First-principles data

| Compound | Space group | Method | Remark | Electron effective mass m* [m_e] |
|---|---|---|---|---|
| triclinic Cd₂SiGeP₃As | P1, triclinic | GLLB-SC | doubtful | 0.23 |
| tetragonal BeZnTe₂ | I4̄2d, tetragonal | r²SCAN+SOC | - | 0.35 |
| tetragonal Pb₄SSe₂Te | P4/mmm, tetragonal | r²SCAN+rVV10 | - | 0.14 |
| tetragonal VPO₅ | P4/nmm, tetragonal | HISS | - | 2.30 |
| triclinic ZnGa₂SeTe₃ | P1, triclinic | HSE06 | - | 0.21 |
| tetragonal MgHgZn₂Te₄ | I4̄, tetragonal | LDA | - | 0.07 |
| monoclinic ZnGa₂Po₂Te₂ | C2, monoclinic | r2SCAN | - | 0.07 |
| hexagonal CsSnSb | P6₃mc, hexagonal | r2SCAN | doubtful: two programs disagree under PBEsol | 0.20 |